First-principles data

According to r2SCAN, LaCrB4 (space group Pbam) (remark: metallic, and in good metals electrons carry most of the heat) has a bulk over shear modulus of 1.11, a longitudinal sound speed of 8.15 km/s, a transverse sound speed of 5.22 km/s, a mean sound speed of 5.73 km/s, a Debye temperature of 767 K and a minimum lattice thermal conductivity of 2.1 W/(m K).
According to r2SCAN, Zr3Ag5 (space group P4/mmm) has an electrons per atom (filled shells, Zr 4d) of 3.1, a band centre from the Fermi level (filled shells, Zr 4d) of -1.37 eV, an electrons per atom (filled shells, Ag 4d) of 9.8 and a band centre from the Fermi level (filled shells, Ag 4d) of -4.94 eV.
According to r2SCAN+rVV10, SrCa2InO (space group P4/mmm) has an interband ε2 (0.5 eV) of 5.4, an interband ε2 (0.75 eV) of 2.7, an interband ε2 (1 eV) of 3.0, an interband ε2 (1.25 eV) of 3.9, an interband ε2 (1.5 eV) of 4.0 and an interband ε2 (2 eV) of 7.4.
According to r2SCAN, EuNi9Ge4 (space group I4/mcm) has a volume of 13.0 Å³/atom.